Calculated properties

Within transition-state theory on HSE06-D3(BJ)//r2SCAN+rVV10, the etch step (*Si)2(*SiCl)SiCl + H2O(g) → (*Si)2(*SiCl)Si(OH) + HCl(g) (H2O replacing Cl) on dimerized Si(100)-(2×1) with one terminal Si-Cl bond per dimer atom (1.18 nm² cell) (remark: r2SCAN+rVV10 missed its lab check on barriers) is found to have a log10 of the reaction rate per free site in s⁻¹ from the gas phase at 1 Torr and 25 °C of -7.6, a log10 of the reaction rate per free site in s⁻¹ from the gas phase at 1 Torr and 250 °C of -3.6, a log10 of the reaction rate per free site in s⁻¹ from the gas phase at 1 Torr and 600 °C of -1.3, a log10 of the elementary-step rate constant in s⁻¹ from the adsorbed state at T = 25 °C of -1.7, a log10 of the elementary-step rate constant in s⁻¹ from the adsorbed state at T = 250 °C of 4.1 and a log10 of the elementary-step rate constant in s⁻¹ from the adsorbed state at T = 600 °C of 7.1.
Within transition-state theory on rev-vdW-DF2//r2SCAN+rVV10, the reaction Si4H10(g) → Si2H5* + Si2H5* (dissociative adsorption) at the two atoms of one dimer (bare Ge and bare Ge) on otherwise H-covered Ge(001)-2×1 (2.56 nm² cell) (remark: r2SCAN+rVV10 missed its lab check on barriers) is found to have a log10 of the reaction rate per free site in s⁻¹ from the gas at 1 Torr and 300 °C of 1.0, a log10 of the reaction rate per free site in s⁻¹ from the gas at 1 Torr and 400 °C of 0.8, a log10 of the reaction rate per free site in s⁻¹ from the gas at 1 Torr and 500 °C of 0.7, a log10 k_ads→TS (k in s⁻¹) at 300 °C of 8.5, a log10 k_ads→TS (k in s⁻¹) at 400 °C of 9.0 and a log10 k_ads→TS (k in s⁻¹) at 500 °C of 9.4.